According to DFT-LDA, an atomically thin sheet of Hf2 S4 Se3 Te1 Ti2 (uniaxially strained by +1.5% along a shortest lattice vector) (remark: doubtful) has an IP of 5.7 eV. At the HSE06@PBE level, a sheet of Sn2AsPCl2 (remark: doubtful) shows an IP of 6.2 eV. According to rev-vdW-DF2, an atomically thin sheet of As1 P1 Se2 Te1 (remark: doubtful) has an IP of 4.8 eV. According to DFT (r2SCAN), a sheet of W2SSe3 (remark: doubtful) has an IP of 5.3 eV.